Simulation summary

With HSE06, we obtain for BaAu$_{2}$SiS$_{4}$ in I-42m a total magnetic moment per atom of 0.00 Bohr magnetons per atom. Calculations on ScPtGe in F-43m with r²SCAN yield a total magnetic moment per atom of 0.00 Bohr magnetons per atom.